monoclinic molybdenum dioxide | r2SCAN0 | calculated Eg 1.50 eV
In4AsP3 (space group Amm2) | r2SCAN | calculated Eg 0.74 eV
Ca2Mn3O8 (space group C2/m) | HSE06 | calculated Eg 3.53 eV
HoTa7O19 (space group P-6c2) | HSE06 (remark: 4f levels left out) | calculated Eg 4.84 eV
1T-zirconium disulfide, NM calculation | r2SCANh | calculated Eg 1.93 eV [experimental value: ZrS2 (P-3m1): band gap 1.7 eV]
LiYF4 (space group I41/a) | r2SCAN | calculated Eg 8.92 eV [experimental value: band gap 10.3 eV (scheelite, single crystal)]
BaB2Se6 (space group Cmce) | HSE06 | calculated Eg 2.71 eV
H4Mg3O5 (space group P-3m1, No. 164) | HSE06 | calculated Eg 5.56 eV
lanthanum hafnate pyrochlore | HSE06 | calculated Eg 5.98 eV [experimental value: La2Hf2O7 (Fd-3m): band gap 5.6 eV (film, photoconductivity)]
Al6Ca4O12Te (space group I-43m, No. 217) | HSE06 | calculated Eg 4.19 eV
N3Sc2Y (space group P-3m1, No. 164) | HSE06 | calculated Eg 0.90 eV
Cu4STe3 (space group Pmm2, No. 25) | HSE06 | calculated Eg 0.00 eV
B2C6Ca (space group Cmmm, No. 65) | HSE06 | calculated Eg 0.00 eV
Ge2Se3 (space group R-3m, No. 166) | r2SCAN+rVV10 | calculated Eg 0.00 eV [experimental value: Ge2Se3 (amorphous): optical gap 1.8 eV]
BiCs2F6Li (space group Fm-3m, No. 225) | HSE06 | calculated Eg 6.27 eV
BaF6Mg2 (space group P4/mmm, No. 123) | r2SCAN | calculated Eg 8.07 eV
silicon tetrafluoride (SiF4) (space group I-43m, No. 217) | HSE06 | calculated Eg 10.29 eV
Ta2ZnGa2Al3 (space group P-4m2) | r2SCAN | calculated Eg 0.00 eV
CaMgP2Sr (space group P3m1, No. 156) | HSE06 | calculated Eg 2.30 eV
Cd2PSb3Si2 (space group C2, No. 5) | GW (G₀W₀@r2SCAN) | calculated Eg 1.10 eV
AsFeO3 (space group Pnma, No. 62) | r2SCAN+U | calculated Eg 1.13 eV
O7Sb2Zn2 (space group C2/c, No. 15) | GW (G₀W₀@r2SCAN) | calculated Eg 4.28 eV
Ga2MgN4Sn (space group I-42m, No. 121) | GW (G₀W₀@HSE06) | calculated Eg 2.99 eV
O7Sc5 (space group P-1, No. 2) | r2SCAN | calculated Eg 0.00 eV
I3NaO8 (space group P-4, No. 81) | HSE06 | calculated Eg 4.65 eV
CoMg2Sc2 (space group I4/mmm, No. 139) | r2SCAN | calculated Eg 0.00 eV
Ge2Mg6Si (space group Immm, No. 71) | DD-r2SCANH with spin-orbit coupling | calculated Eg 0.63 eV
AlTiNbO6 (space group P42nm) | HSE06 | calculated Eg 3.49 eV
AgCl5Na4 (space group Immm, No. 71) | r2SCAN+rVV10 | calculated Eg 3.31 eV
Ga3SiCN3 (space group P3m1) | HSE06 | calculated Eg 3.48 eV
As2Na8Se (space group C2/m, No. 12) | HSE06 | calculated Eg 0.81 eV
AsCd2P3Si2 (space group C2, No. 5) | G0W0 with spin-orbit coupling | calculated Eg 2.02 eV